Relaxed structures from a DFT study of these cases:
- an O vacancy with added 2 H near the interface of orthorhombic HfO2(100) on amorphous SiO2
- an O vacancy near the interface of orthorhombic HfO2(100) on amorphous SiO2

They can include metastable forms and reference structures, such as a clean host or a free molecule. Learned potentials proposed many of the starting structures, and made any amorphous part.

A periodic cell (H2Hf50O173Si37), relaxed in r2SCAN:
262
Lattice="11.2608 0 0 0.0512 11.2991 0 0 0 25.829" pbc="T T T"
O 11.155 10.233 0.028
O 6.705 1.075 0.109
O 2.865 6.022 0.148
O 4.921 7.654 0.221
O 9.268 1.885 0.256
O 0.334 6.766 0.315
O 7.227 8.851 0.277
O 4.864 4.151 0.401
O 2.442 10.927 0.388
Hf 2.402 1.844 0.943
Hf 9.068 4.107 0.927
Hf 1.085 4.957 0.944
Hf 3.538 9.305 1.097
Hf 11.244 8.58 1.178
Hf 6.801 10.703 1.249
Hf 5.877 2.788 1.325
Hf 4.609 5.876 1.277
Hf 10.418 0.615 1.427
Hf 8.192 7.381 1.398
O 8.751 10.701 1.743
O 4.224 1.595 1.78
O 10.859 3.677 1.822
O 6.546 6.187 1.861
O 1.843 8.42 1.888
O 0.943 1.089 2.45
O 7.665 3.318 2.39
O 2.013 3.393 2.421
O 5.32 10.051 2.401
O 9.89 7.901 2.546
O 3.205 5.565 2.645
O 8.853 5.584 2.561
O 6.465 1.016 2.702
O 4.143 7.881 2.651
O 10.991 10.191 2.669
O 0.713 6.1 2.94
O 5.286 3.988 3.016
O 7.48 8.61 3.005
O 3.015 10.669 3.022
O 9.758 1.617 3.104
Hf 4.598 0.512 3.599
Hf 0.257 2.839 3.599
Hf 7.025 5.095 3.624
Hf 2.406 7.295 3.607
Hf 9.234 9.656 3.707
Hf 7.915 1.805 4.002
Hf 3.415 4.055 3.998
Hf 10.257 6.276 4.005
Hf 5.629 8.556 3.962
Hf 1.256 10.835 3.976
O 3.468 1.955 4.451
O 10.28 4.212 4.5
O 5.789 6.487 4.469
O 1.241 8.743 4.499
O 8.052 11.048 4.519
O 0.493 1.286 5.021
O 7.26 3.552 5.032
O 9.52 8.073 5.045
O 5.03 10.314 5.016
O 2.73 5.801 5.101
O 1.654 3.539 5.188
O 8.42 5.805 5.196
O 6.132 1.29 5.281
O 3.918 8.047 5.252
O 10.666 10.332 5.25
O 9.107 2.008 5.748
O 4.642 4.241 5.712
O 0.156 6.502 5.722
O 6.904 8.783 5.692
O 2.433 11.035 5.727
Hf 2.277 1.798 6.259
Hf 9.057 4.069 6.267
Hf 4.545 6.319 6.261
Hf 0.067 8.595 6.26
Hf 6.806 10.85 6.269
Hf 10.307 0.618 6.602
Hf 5.825 2.86 6.631
Hf 1.352 5.109 6.636
Hf 8.081 7.399 6.585
Hf 3.613 9.633 6.615
O 10.884 3.948 7.14
O 6.384 6.207 7.107
O 1.899 8.485 7.131
O 4.098 1.724 7.168
O 8.629 10.757 7.154
O 0.82 1.128 7.607
O 9.859 7.923 7.631
O 5.374 10.19 7.64
O 7.597 3.424 7.686
O 3.139 5.627 7.669
O 8.743 5.661 7.819
O 10.999 10.169 7.822
O 6.48 1.137 7.914
O 1.983 3.363 7.859
O 4.244 7.931 7.863
O 0.758 6.22 8.349
O 7.487 8.508 8.345
O 9.714 1.718 8.39
O 5.241 3.929 8.406
O 3.037 10.762 8.384
Hf 4.691 0.641 8.933
Hf 0.169 2.849 8.892
Hf 6.914 5.205 8.889
Hf 2.486 7.379 8.877
Hf 9.191 9.687 8.866
Hf 10.166 6.382 9.178
Hf 1.198 10.805 9.191
Hf 7.873 1.917 9.295
Hf 3.421 4.01 9.293
Hf 5.662 8.651 9.282
O 5.639 6.553 9.691
O 1.22 8.722 9.67
O 10.255 4.321 9.787
O 3.472 1.956 9.947
O 8.216 11.206 9.922
O 0.557 1.229 10.167
O 2.715 5.774 10.231
O 9.562 8.111 10.221
O 5.098 10.415 10.225
O 7.249 3.71 10.372
O 8.362 5.958 10.383
O 10.647 10.312 10.365
O 1.536 3.526 10.454
O 6.121 1.446 10.55
O 3.845 8.153 10.582
O 6.928 8.883 10.959
O 9.063 2.197 11.056
O 4.598 4.269 11.051
O 11.285 6.493 11.06
O 2.22 10.844 11.146
Hf 4.429 6.362 11.448
Hf 0.121 8.613 11.42
Hf 2.134 1.631 11.549
Hf 9.002 4.262 11.455
Hf 6.655 10.91 11.609
Hf 9.849 0.413 11.652
Hf 1.217 5.049 11.774
Hf 8.199 7.55 11.845
Hf 5.924 3.044 12.069
O 6.365 6.296 12.154
Hf 3.299 9.533 12.309
O 1.761 8.317 12.391
O 10.801 3.868 12.462
O 8.387 10.893 12.515
O 2.8 5.948 12.754
O 3.486 0.976 12.931
O 2.171 3.355 12.932
O 9.866 8.276 12.866
O 8.821 5.802 12.966
O 10.968 10.475 12.972
O 6.1 1.238 13.056
Si 11.179 2.369 13.123
O 5.174 10.323 13.065
O 7.538 3.772 13.173
O 4.59 7.6 13.248
H 9.767 1.703 13.308
O 4.702 3.469 13.599
Si 6.097 7.129 13.591
O 7.272 8.192 13.563
Si 4.808 0.497 13.751
O 0.726 5.813 13.894
Si 10.307 9.393 13.995
Si 7.871 5.107 14.117
Si 3.215 3.503 14.205
O 2.759 9.873 14.233
Si 2.311 6.153 14.316
H 0.132 5.348 14.495
O 6.53 5.917 14.625
O 0.192 2.657 14.695
O 0.299 8.793 14.82
O 2.946 4.882 15.048
O 9.158 9.671 15.101
O 2.464 7.443 15.228
Si 1.869 8.968 15.208
O 2.922 2.379 15.347
O 4.811 0.699 15.374
O 8.795 4.966 15.443
O 0.416 0.315 15.958
Si 11.213 1.855 16.061
Si 4.127 1.882 16.294
O 9.617 1.815 16.376
O 9.477 7.382 16.391
O 5.097 3.183 16.512
Si 9.163 8.976 16.577
Si 9.421 5.799 16.703
O 1.77 9.535 16.746
O 10.863 5.093 16.991
O 0.705 2.721 17.208
Si 0.535 10.506 17.154
O 7.54 3.083 17.295
O 7.729 9.157 17.355
O 10.383 9.704 17.381
Si 8.815 2.217 17.716
Si 6.077 3.574 17.733
O 3.66 1.46 17.805
Si 11.172 3.859 18.034
O 8.664 5.575 18.091
O 6.13 5.146 18.157
O 0.726 0.094 18.493
O 8.323 0.898 18.496
O 9.828 3.13 18.607
Si 7.056 8.928 18.837
O 5.601 2.708 19.015
Si 7.367 5.825 18.995
O 5.445 9.037 19.134
Si 4.245 1.866 19.283
O 0.78 4.36 19.272
O 7.342 7.404 19.253
O 1.344 6.916 19.662
O 7.752 10.003 19.824
Si 8.465 0.12 19.901
O 0.614 9.38 19.995
Si 0.331 10.952 19.983
O 4.636 0.524 20.072
O 3.324 2.701 20.348
Si 1.222 5.452 20.344
O 10.044 11.177 20.261
O 7.519 5.114 20.431
O 3.11 8.755 20.448
Si 1.578 8.248 20.554
Si 4.72 8.798 20.586
O 2.675 5.13 20.94
O 1.059 0.481 21.107
O 7.898 1.051 21.072
O 5.129 4.38 21.166
O 5.223 7.444 21.322
Si 3.618 3.925 21.407
O 0.202 5.529 21.607
Si 4.7 0.196 21.663
Si 6.615 4.665 21.692
O 5.152 9.941 21.657
O 1.043 7.96 22.063
O 7.262 3.326 22.292
O 3.296 0.402 22.38
Si 7.238 1.725 22.351
Si 1.73 0.674 22.546
O 5.737 1.144 22.459
O 6.502 5.801 22.842
Si 0.445 6.624 22.788
Si 5.463 7.045 22.876
O 3.44 3.677 23.008
O 1.447 2.157 23.13
O 4.074 6.715 23.618
O 10.345 6.752 23.644
O 1.235 10.901 23.644
O 8.08 1.382 23.704
O 6.162 8.248 23.73
O 1.607 6.221 23.82
Si 2.565 2.865 24.112
Si 2.808 6.969 24.633
O 3.351 1.75 24.957
O 2.631 8.493 25.143
Si 7.904 1.908 25.204
Si 10.139 6.43 25.237
Si 5.855 8.692 25.234
Si 1.143 11.074 25.231
O 1.895 3.586 25.465
O 10.636 4.779 25.487
O 7.419 3.41 25.571
O 5.181 10.114 25.619
O 0.59 1.245 25.75
O 8.594 5.884 25.79
O 9.637 7.978 25.825

A periodic cell (H2Hf50O173Si37, charge +4), relaxed in r2SCAN:
262
Lattice="11.2608 0 0 0.0512 11.2991 0 0 0 25.829" pbc="T T T"
O 11.142 10.245 0.025
O 6.701 1.08 0.124
O 2.838 6.025 0.115
O 4.92 7.672 0.186
O 9.263 1.897 0.303
O 0.318 6.752 0.285
O 7.226 8.848 0.267
O 4.836 4.124 0.432
O 2.433 10.922 0.369
Hf 2.417 1.837 0.906
Hf 9.073 4.096 0.911
Hf 1.072 4.944 0.884
Hf 3.528 9.278 1
Hf 11.239 8.57 1.13
Hf 4.599 5.892 1.204
Hf 6.798 10.693 1.22
Hf 5.887 2.776 1.325
Hf 10.429 0.605 1.412
Hf 8.188 7.37 1.359
O 4.225 1.582 1.788
O 10.865 3.688 1.839
O 8.753 10.694 1.751
O 6.533 6.167 1.852
O 1.839 8.418 1.867
O 7.681 3.312 2.405
O 2.032 3.388 2.432
O 5.324 10.066 2.39
O 0.945 1.088 2.467
O 9.89 7.894 2.514
O 3.262 5.57 2.639
O 8.856 5.577 2.561
O 4.154 7.891 2.606
O 6.485 1.01 2.714
O 11.003 10.178 2.667
O 0.733 6.103 2.938
O 7.484 8.601 2.997
O 9.779 1.606 3.131
O 5.31 3.921 3.068
O 3.013 10.675 3.059
Hf 2.413 7.297 3.542
Hf 4.597 0.509 3.564
Hf 0.276 2.831 3.571
Hf 7.023 5.079 3.585
Hf 9.231 9.652 3.653
Hf 5.622 8.562 3.901
Hf 7.934 1.797 3.976
Hf 3.429 4.044 3.959
Hf 10.265 6.274 3.954
Hf 1.255 10.835 3.955
O 3.483 1.94 4.497
O 10.311 4.208 4.524
O 5.801 6.488 4.466
O 1.249 8.735 4.493
O 8.071 11.04 4.529
O 7.294 3.542 5.046
O 9.541 8.066 5.014
O 5.045 10.312 5.013
O 0.509 1.291 5.076
O 2.742 5.799 5.087
O 1.668 3.535 5.204
O 8.423 5.801 5.181
O 3.924 8.052 5.218
O 6.145 1.283 5.3
O 10.666 10.336 5.268
O 4.661 4.236 5.724
O 0.146 6.489 5.734
O 6.915 8.785 5.68
O 9.128 1.994 5.793
O 2.423 11.033 5.763
Hf 2.303 1.789 6.233
Hf 9.086 4.06 6.213
Hf 4.573 6.315 6.183
Hf 0.082 8.585 6.201
Hf 6.839 10.835 6.218
Hf 8.09 7.396 6.505
Hf 3.633 9.627 6.548
Hf 10.346 0.611 6.591
Hf 5.863 2.861 6.584
Hf 1.367 5.109 6.582
O 6.397 6.218 7.109
O 1.916 8.466 7.1
O 4.109 1.759 7.232
O 10.891 3.941 7.205
O 8.648 10.786 7.18
O 3.166 5.618 7.649
O 9.853 7.942 7.597
O 5.382 10.199 7.632
O 0.849 1.132 7.723
O 7.633 3.421 7.695
O 8.76 5.647 7.795
O 4.275 7.938 7.831
O 6.521 1.128 7.933
O 2.002 3.364 7.87
O 11.031 10.172 7.862
O 7.499 8.53 8.33
O 5.307 3.928 8.406
O 0.779 6.233 8.363
O 3.04 10.748 8.401
O 9.761 1.718 8.504
Hf 6.935 5.222 8.84
Hf 2.509 7.411 8.774
Hf 9.207 9.683 8.816
Hf 4.727 0.582 8.864
Hf 0.186 2.858 8.881
Hf 10.146 6.399 9.077
Hf 3.48 4.03 9.161
Hf 5.686 8.647 9.228
Hf 1.215 10.843 9.207
Hf 7.87 1.96 9.251
O 5.644 6.558 9.693
O 1.286 8.775 9.654
O 10.429 4.369 9.901
O 3.585 1.891 10.034
O 8.307 11.23 10
O 2.748 5.775 10.15
O 9.56 8.113 10.159
O 5.1 10.394 10.239
O 0.562 1.272 10.45
O 7.303 3.726 10.36
O 8.394 5.959 10.364
O 10.71 10.323 10.449
O 1.704 3.459 10.454
O 6.2 1.442 10.567
O 3.832 8.118 10.565
O 6.949 8.914 10.936
O 4.618 4.269 11.015
O 11.238 6.553 11.01
O 9.089 2.261 11.171
O 2.379 10.905 11.187
Hf 0.131 8.543 11.303
Hf 1.227 5.127 11.428
Hf 4.441 6.317 11.405
Hf 9.682 0.434 11.524
Hf 2.287 1.631 11.463
Hf 9.029 4.321 11.479
Hf 6.61 10.903 11.629
Hf 8.184 7.581 11.8
Hf 5.976 3.049 11.986
O 6.362 6.308 12.125
Hf 3.367 9.384 12.227
O 1.714 8.355 12.37
O 10.923 4.036 12.458
O 8.313 11.022 12.595
O 2.571 5.891 12.729
O 9.799 8.674 12.696
O 5.975 1.243 13.031
O 8.836 5.871 12.974
O 7.536 3.826 13.149
O 5.112 10.327 13.106
O 4.545 7.572 13.188
O 3.272 0.856 13.317
O 1.932 3.257 13.257
O 4.549 3.282 13.408
O 10.754 10.994 13.37
O 7.232 8.227 13.504
Si 6.078 7.139 13.562
H 2.73 0.124 13.794
Si 4.842 0.466 13.886
Si 0.421 3.77 13.857
Si 10.119 9.538 14.039
H 11.231 0.119 14.082
Si 7.878 5.149 14.133
O 2.659 9.902 14.165
Si 3.289 3.473 14.338
O 0.739 5.248 14.441
Si 2.218 6.01 14.36
O 11.045 2.535 14.606
O 6.514 5.944 14.599
O 0.186 8.902 14.667
O 3.242 4.947 14.998
O 2.261 7.414 15.085
Si 1.748 8.959 15.123
O 8.984 9.662 15.147
O 8.792 4.966 15.44
O 4.831 0.693 15.48
O 2.932 2.399 15.484
O 0.34 0.321 15.868
Si 11.019 1.825 16.087
Si 4.145 1.872 16.44
O 9.445 7.383 16.373
O 9.472 1.686 16.462
O 5.09 3.188 16.557
Si 9.075 8.951 16.633
O 1.681 9.527 16.645
Si 9.395 5.806 16.734
O 0.597 2.749 17.093
O 10.813 5.104 17.073
Si 0.475 10.506 17.122
O 7.512 3.124 17.342
O 10.33 9.718 17.331
O 7.672 9.117 17.429
Si 8.719 2.192 17.814
Si 6.054 3.608 17.805
O 3.663 1.423 17.907
Si 11.123 3.843 18.066
O 8.59 5.595 18.087
O 6.076 5.176 18.213
O 0.687 0.131 18.415
O 8.18 0.898 18.582
O 9.804 3.078 18.636
Si 7.015 8.901 18.929
O 5.59 2.715 19.061
Si 7.334 5.823 19.058
O 5.404 9.013 19.172
O 0.805 4.269 19.268
Si 4.266 1.847 19.388
O 7.331 7.39 19.359
O 1.279 6.863 19.61
O 0.637 9.374 19.844
O 7.723 9.974 19.9
Si 0.33 10.941 19.926
Si 8.436 0.087 19.958
O 4.71 0.517 20.151
O 10.043 11.158 20.184
Si 1.207 5.409 20.323
O 3.312 2.675 20.411
O 3.062 8.672 20.442
O 7.52 5.043 20.451
Si 1.517 8.209 20.486
Si 4.662 8.74 20.611
O 2.669 5.131 20.919
O 1.076 0.435 21.062
O 7.943 1.011 21.157
O 5.119 4.373 21.185
O 5.201 7.384 21.317
Si 3.606 3.939 21.424
O 0.183 5.48 21.581
Si 4.708 0.14 21.735
Si 6.609 4.619 21.721
O 5.064 9.867 21.708
O 0.915 7.962 21.978
O 7.211 3.27 22.341
O 3.29 0.414 22.401
Si 7.242 1.671 22.413
Si 1.718 0.659 22.514
O 5.774 1.022 22.565
Si 0.39 6.613 22.729
O 6.509 5.767 22.863
Si 5.471 7.009 22.867
O 3.414 3.709 23.025
O 1.43 2.14 23.109
O 4.08 6.701 23.626
O 10.303 6.713 23.611
O 1.209 10.897 23.624
O 8.126 1.364 23.749
O 6.183 8.223 23.704
O 1.576 6.256 23.764
Si 2.543 2.853 24.083
Si 2.784 6.96 24.581
O 3.342 1.751 24.945
O 2.614 8.485 25.117
Si 7.91 1.907 25.224
Si 10.12 6.414 25.199
Si 5.87 8.696 25.188
Si 1.13 11.078 25.204
O 1.877 3.57 25.451
O 10.623 4.758 25.472
O 7.412 3.407 25.595
O 5.193 10.117 25.59
O 0.587 1.245 25.758
O 8.585 5.871 25.785
O 9.626 7.969 25.794

A periodic cell (H2Hf50O173Si37, charge +4), relaxed in r2SCAN:
262
Lattice="11.2608 0 0 0.0512 11.2991 0 0 0 25.829" pbc="T T T"
O 11.146 10.242 0.036
O 6.705 1.074 0.135
O 2.853 6.017 0.128
O 4.931 7.654 0.183
O 9.262 1.897 0.318
O 0.323 6.748 0.304
O 7.229 8.842 0.27
O 2.439 10.912 0.385
O 4.833 4.113 0.454
Hf 2.422 1.833 0.917
Hf 9.075 4.097 0.926
Hf 1.078 4.938 0.892
Hf 3.529 9.256 0.992
Hf 11.238 8.567 1.145
Hf 4.603 5.885 1.222
Hf 6.794 10.685 1.229
Hf 5.888 2.768 1.345
Hf 10.427 0.601 1.424
Hf 8.189 7.366 1.367
O 4.225 1.574 1.806
O 8.749 10.689 1.764
O 10.867 3.684 1.852
O 6.539 6.158 1.864
O 1.84 8.413 1.877
O 7.682 3.306 2.427
O 2.032 3.381 2.444
O 5.32 10.062 2.403
O 0.941 1.082 2.483
O 9.887 7.889 2.528
O 8.858 5.57 2.569
O 4.157 7.881 2.606
O 6.484 1.002 2.729
O 3.261 5.564 2.655
O 10.999 10.173 2.677
O 0.732 6.098 2.955
O 7.479 8.595 3.007
O 9.775 1.597 3.146
O 5.308 3.914 3.086
O 3.009 10.669 3.087
Hf 4.592 0.502 3.579
Hf 0.272 2.824 3.582
Hf 7.023 5.072 3.598
Hf 2.413 7.292 3.552
Hf 9.226 9.647 3.665
Hf 5.618 8.556 3.911
Hf 7.929 1.787 3.993
Hf 3.424 4.035 3.973
Hf 10.263 6.266 3.966
Hf 1.249 10.828 3.969
O 3.472 1.929 4.516
O 10.301 4.197 4.537
O 5.794 6.48 4.476
O 1.239 8.726 4.504
O 8.064 11.03 4.552
O 9.533 8.057 5.027
O 5.039 10.303 5.03
O 0.498 1.284 5.098
O 7.286 3.534 5.066
O 2.733 5.79 5.103
O 1.66 3.526 5.216
O 8.415 5.793 5.185
O 3.914 8.042 5.218
O 6.135 1.275 5.318
O 10.65 10.329 5.276
O 4.653 4.225 5.739
O 0.132 6.475 5.75
O 6.905 8.775 5.696
O 9.117 1.981 5.814
O 2.408 11.023 5.782
Hf 2.285 1.781 6.246
Hf 9.075 4.052 6.224
Hf 4.565 6.304 6.192
Hf 0.072 8.576 6.212
Hf 6.828 10.827 6.237
Hf 8.081 7.382 6.515
Hf 10.337 0.598 6.609
Hf 5.859 2.855 6.603
Hf 1.358 5.098 6.595
Hf 3.623 9.612 6.555
O 6.391 6.196 7.115
O 1.91 8.444 7.106
O 4.095 1.748 7.242
O 10.881 3.914 7.213
O 8.633 10.781 7.22
O 9.841 7.934 7.617
O 7.629 3.402 7.722
O 3.157 5.603 7.667
O 5.369 10.189 7.652
O 0.837 1.123 7.756
O 8.754 5.638 7.795
O 4.268 7.92 7.829
O 11.031 10.149 7.846
O 1.984 3.354 7.892
O 6.512 1.11 7.953
O 7.489 8.509 8.346
O 5.285 3.911 8.423
O 0.766 6.214 8.37
O 3.028 10.729 8.403
O 9.746 1.675 8.539
Hf 2.497 7.392 8.785
Hf 9.205 9.657 8.828
Hf 4.695 0.591 8.86
Hf 0.159 2.861 8.9
Hf 6.932 5.205 8.851
Hf 10.138 6.371 9.097
Hf 3.456 4.026 9.185
Hf 5.673 8.623 9.229
Hf 1.206 10.819 9.204
Hf 7.863 1.941 9.287
O 5.64 6.545 9.69
O 1.275 8.759 9.657
O 10.338 4.337 9.868
O 3.517 1.873 10.045
O 8.277 11.19 10.129
O 2.728 5.769 10.18
O 9.566 8.084 10.179
O 5.056 10.384 10.251
O 7.277 3.706 10.376
O 8.37 5.951 10.371
O 10.679 10.293 10.384
O 0.472 1.263 10.515
O 6.137 1.439 10.541
O 1.658 3.47 10.493
O 3.837 8.106 10.55
O 6.946 8.924 10.942
O 4.606 4.265 11.027
O 11.255 6.521 11.03
O 9.049 2.23 11.206
O 2.335 10.89 11.179
Hf 0.125 8.534 11.326
Hf 4.45 6.322 11.414
Hf 9.822 0.433 11.534
Hf 2.228 1.614 11.491
Hf 9.007 4.297 11.483
Hf 1.262 5.136 11.532
Hf 6.555 10.913 11.543
Hf 8.199 7.58 11.82
Hf 5.944 3.056 12.004
O 6.364 6.336 12.133
Hf 3.362 9.374 12.221
O 1.739 8.293 12.348
O 10.893 3.969 12.421
O 9.811 8.639 12.72
O 8.248 11.11 12.722
O 2.707 5.862 12.755
O 5.948 1.239 13.009
O 8.822 5.86 12.967
O 5.125 10.322 13.076
O 7.492 3.835 13.163
O 4.556 7.617 13.178
O 10.784 10.971 13.16
O 3.256 0.84 13.303
O 1.902 3.238 13.267
O 4.519 3.289 13.432
O 7.243 8.256 13.519
Si 6.08 7.177 13.566
H 8.223 11.065 13.691
H 2.7 0.13 13.789
Si 0.378 3.765 13.836
Si 4.824 0.446 13.867
Si 10.273 9.637 13.973
Si 7.853 5.163 14.13
O 0.726 5.316 14.232
O 2.724 9.869 14.156
Si 3.252 3.437 14.364
Si 2.245 6.008 14.355
O 6.497 5.972 14.6
O 0.262 8.899 14.636
O 11.007 2.593 14.659
O 3.139 4.885 15.073
O 2.306 7.398 15.095
Si 1.804 8.953 15.127
O 9.102 9.774 15.084
O 8.784 4.99 15.423
O 4.844 0.667 15.461
O 2.915 2.331 15.482
O 0.406 0.325 15.917
Si 11.036 1.795 16.096
O 9.453 7.428 16.298
Si 4.149 1.84 16.428
O 9.486 1.63 16.484
O 5.074 3.176 16.512
Si 9.128 9.009 16.566
O 1.74 9.508 16.647
Si 9.413 5.852 16.687
O 10.832 5.131 17.004
O 0.587 2.748 17.11
Si 0.545 10.505 17.128
O 7.506 3.136 17.254
O 10.387 9.717 17.317
O 7.712 9.18 17.356
Si 6.056 3.626 17.74
Si 8.706 2.218 17.784
O 3.699 1.4 17.904
Si 11.111 3.878 18.029
O 8.621 5.64 18.048
O 6.095 5.2 18.122
O 0.813 0.062 18.453
O 8.104 0.983 18.603
O 9.772 3.141 18.591
Si 7.04 8.947 18.859
O 5.592 2.769 19.02
Si 7.337 5.854 18.986
O 5.431 9.077 19.144
O 0.774 4.327 19.241
O 7.315 7.423 19.267
Si 4.295 1.87 19.374
O 1.314 6.898 19.632
O 7.78 9.985 19.842
Si 8.438 0.126 19.933
Si 0.344 10.947 19.942
O 0.565 9.364 19.971
O 10.061 11.269 20.079
O 4.775 0.565 20.158
Si 1.201 5.434 20.317
O 3.321 2.679 20.392
O 7.496 5.082 20.387
O 3.075 8.753 20.412
Si 1.546 8.234 20.525
Si 4.683 8.795 20.582
O 2.651 5.118 20.925
O 1.059 0.448 21.094
O 7.951 0.961 21.196
O 5.111 4.385 21.168
O 5.19 7.426 21.293
Si 3.604 3.935 21.418
O 0.176 5.505 21.576
Si 4.733 0.176 21.737
Si 6.611 4.642 21.67
O 5.101 9.905 21.693
O 1.026 7.938 22.04
O 7.24 3.294 22.271
O 3.302 0.426 22.386
Si 7.253 1.697 22.409
Si 1.73 0.662 22.529
O 5.775 1.072 22.587
O 6.514 5.79 22.812
Si 0.423 6.6 22.751
Si 5.467 7.026 22.837
O 3.429 3.695 23.022
O 1.439 2.139 23.131
O 4.082 6.699 23.605
O 10.331 6.723 23.627
O 1.236 10.893 23.641
O 6.178 8.228 23.697
O 8.13 1.414 23.754
O 1.585 6.194 23.798
Si 2.56 2.852 24.093
Si 2.796 6.936 24.581
O 3.353 1.748 24.96
O 2.619 8.464 25.118
Si 7.909 1.914 25.24
Si 10.13 6.413 25.21
Si 5.875 8.686 25.187
Si 1.137 11.074 25.218
O 1.89 3.567 25.463
O 10.627 4.755 25.485
O 7.406 3.41 25.622
O 5.194 10.104 25.599
O 0.592 1.24 25.774
O 8.591 5.87 25.792
O 9.631 7.966 25.807
